Simulation summary

PBE0-D3(BJ)//ωB97X-D3(BJ) run on gas-phase reaction MoOCl4 + B(OH)(OSiH3)2 → MoO(OB(OSiH3)2)Cl3 + HCl, second reactant: a molecular model of boron's hydroxyl; surface modeled: silica (remark: not checked against measurements) finished: enthalpy change from reactants to products at 298 K = -3.4 kJ mol⁻¹